Computed values

With a learned potential, we obtain for amorphous Si36Al34Sc23Mg7 oxynitride with 13% N a mass density (ρ) of 2.952 g/cm^3, a number density of 81.305 atoms/nm³ and a mean coordination number (CN) of cations of 4.572.

Calculations on amorphous As31Sb26S25Se18 with r2SCAN+rVV10 (remark: a learned potential made the glass) yield a mass density (ρ) of 4.589 g/cm^3, a Young's modulus of 22.380 GPa, a CN_avg of 2.623, an average bond length d_avg of 2.520 Å and an energy of formation of -0.071 eV atom⁻¹.